First-principles data

At the ωB97X-D3(BJ) level, gaseous (CF3)2CHOH⁺ (doublet, cation of: hexafluoroisopropanol) shows a Hirshfeld spin population on the OH group of 0.24, a Hirshfeld spin population on the CH group of 0.22, a lowest Hirshfeld spin population on one C atom that bears no H of 0.02, a highest Hirshfeld spin population on one C atom that bears no H of 0.25, a min. Hirshfeld spin on one F atom of 0.00 and a highest fluorine atomic spin population (Hirshfeld) of 0.08. At the ωB97X-D3(BJ) level, gaseous AcOH⁺ (doublet, cation of: acetic acid) shows a Hirshfeld spin population on the OH group of 0.04 and a spin population (Hirshfeld) on the O atom with no O–H bond of 0.82. According to ωB97X-D3(BJ), gaseous Htfac⁻ (doublet, anion of: trifluoroacetylacetone (enol)) has a Hirshfeld spin population on the OH group of 0.12, a Hirshfeld spin population on the CH group of 0.00, a Hirshfeld spin population on the CH3 group of 0.04 and a spin population (Hirshfeld) on the O atom with no O–H bond of 0.17. At the ωB97X-D3(BJ) level, gaseous C2F5CH2OH⁺ (doublet, cation of: 2,2,3,3,3-pentafluoro-1-propanol) shows a Hirshfeld spin population on the OH group of 0.25, a Hirshfeld spin population on the CH2 group of 0.23, a lowest Hirshfeld spin population on one C atom that bears no H of 0.04, a highest Hirshfeld spin population on one C atom that bears no H of 0.28, a min. Hirshfeld spin on one F atom of 0.00 and a highest fluorine atomic spin population (Hirshfeld) of 0.09.